Computed values

When an O atom (of a hydroxyl; neighbours Ga at 1.91 Å (which has 5 O), In at 2.32 Å (6 O); H at 0.973 Å; 0.97 Å from the defect) at interstitial H (charge +1; as a hydroxyl; nearest metals Ga at 2.4 Å, In at 2.7 Å, Ga at 2.8 Å, Ga at 3.0 Å and In at 3.2 Å) in amorphous In-Ga oxide (In:Ga = 2:1) is calculated with DFT-r2SCAN (remark: such values missed their lab check; a learned potential made the glass), the ¹⁷O C_Q is 7.31 MHz and the η_Q is 0.67.
When the removal of one oxygen atom from an isolated MoOClI molecule to leave MoClI is calculated with ωB97M-V//ωB97X-D3(BJ) (remark: not checked against measurements), the bond dissociation energy at 0 K is 6.48 eV.
We ran DFT-r2SCAN on an O atom (bonded to 2 Ga and 1 Zn at 1.82 to 1.99 Å) in amorphous In-Ga-Zn oxide (In:Ga:Zn = 1:3:2) (defect-free, quenched sample 5) (remark: such values missed their lab check; a learned potential made the glass) and found that its ¹⁷O C_Q is 4.47 MHz and its η_Q is 0.87.
When a neutral Si vacancy in TiSi2 (Fddd) (removed Si referred to the pure element) is calculated with r2SCAN+rVV10 on rescaled r2SCAN geometries (remark: not checked against measurements), the formation energy is 2.60 eV.
We ran LC-ωPBE-D3(BJ)/SMD//B3LYP-D4 with no outer waters on the aqueous conversion of [YF2(OH)(H2O)4] (capped octahedral, singlet) to [YF2(OH)(H2O)2] (trigonal bipyramidal, singlet) (equation balanced using liquid H2O) (remark: not checked against measurements) and found that its standard ΔG at 25 °C is -3.1 kJ/mol.
We ran B2GP-PLYP-D3(BJ)//ωB97X-D3(BJ) on the formation of the SOBr⁺/Br⁻ ion pair in electron collisions with free SOBr2 molecules (remark: not checked against measurements) and found that its thermochemical reaction threshold ΔE(0 K) is 7.68 eV.
We ran r2SCAN+rVV10 on r2SCAN geometries on the recoil ejection of Br from the surface of initially clean Si(100)-p(2×2) (asymmetric dimers) with 6.8 Br/nm² added (topmost Br, bonded to 1 surface Si atom, initial velocity along the outward normal, 1.18 nm² supercell, T = 0 K) (remark: the same calculation in r2SCAN missed its lab check on differences between elements' cohesive energies) and found that its neutral Br removal energy at frozen geometry is 3.69 eV.
We ran ωB97X-D3(BJ) on the gas-phase reaction Al(CH3)3 + cyclo[NHSiH2NHSiH2] → Al(NHSiH2NHSiH2CH3)(CH3)2 (second reactant: a molecular model of a silazane ring of two Si; surface modeled: silicon nitride) (remark: the new group bends back onto the metal, which a surface may not allow; a structure keeps a stray imaginary mode) and found that its ΔS of reaction at 1 bar and 298 K is -171.5 J/(mol K) and its ZPE contribution to the enthalpy of reaction is 12.7 kJ/mol.
When oxygen-site fluorine in α-Al2O3 (R-3c) (charge 0, spin 1/2, about C2 symmetry, nucleus: Al with 6 O at 1.86 to 1.99 Å, 3.51 Å from the atom with the most spin, mean of 2 alike) is calculated with DFT-HSE06 (remark: this charge is never the stable one; the isotropic part lacks core polarization), the ²⁷Al isotropic hyperfine coupling constant is 18.6 MHz and the axial hyperfine coupling constant b of ²⁷Al with A∥ = a + 2b is 0.60 MHz.
When an O vacancy in amorphous In-Ga-Zn oxide (In:Ga:Zn = 3:1:1) (mean over samples, Fermi level at the conduction band minimum, against ½O2) is calculated with HISS (remark: a learned potential made the glass; not checked against measurements), the ΔE_f of the most stable configuration among the sites, q = +2 is 2.48 eV and the ΔE_f of the most stable configuration among the sites, q = 0 is 2.80 eV.
We ran transition-state theory on rev-vdW-DF2//r2SCAN+rVV10 on the reaction MoCl5 → MoCl4* + Cl* at a full inhibitor layer of 1,3-diisopropylimidazol-2-ylidene (bound by IiPr → C9H15N2* + ½ H2; 1.3 per nm²), less one molecule per cell, on bare W(110) (1.48 nm² cell, gas at 10 Pa) (remark: not checked against measurements; from a constrained structure, not a true saddle; with estimated vibrations) and found that its log10 of the reverse rate constant in s⁻¹ at 400 °C is 11.0 and its log10 γ (γ = reaction probability per collision) at 400 °C is 0.0.
We ran HSE06 on r2SCAN geometries on a Ga atom (bonded to 5 O; to 4 O without the defect; 3.80 Å from the defect) at interstitial H (charge -1; as H on metal; nearest metals Ga at 1.7 Å, Ga at 1.8 Å, Ga at 3.2 Å, Ga at 3.3 Å and Ga at 3.6 Å) in Ga-Zn-O in the amorphous phase (Ga:Zn at. ratio 2:1) (remark: such values missed their lab check; a learned potential made the glass; usually not the lowest form at this charge; includes a lasting rearrangement of the glass) and found that its gallium-71 quadrupolar coupling C_Q is 24.0 MHz.